Within DD-PBE0 on HSE06 geometries, a substitutional vanadium impurity at the aluminum site in α-alumina (space group R-3c) (charge -1, spin 3/2, about C3 symmetry, nucleus: Al with 6 O at 1.86 to 1.99 Å, 3.51 Å from the atom with the most spin, mean of 3 alike) is found to have a quadrupole coupling eQVzz/h of ²⁷Al of -5.31 MHz and a net spin on the atom (in its Voronoi cell) of 0.003 electrons.
Within DD-PBE0 on HSE06 geometries, a substitutional nickel impurity at the aluminum site in wurtzite aluminum nitride (space group P63mc) (charge 0, spin 3/2, about C3v symmetry, nucleus: Al with 4 N at 1.88 to 1.90 Å, 3.11 Å from the atom with the most spin, mean of 6 alike) is found to have a quadrupole coupling eQVzz/h of ²⁷Al of 1.44 MHz and a net spin on the atom (in its Voronoi cell) of 0.007 electrons.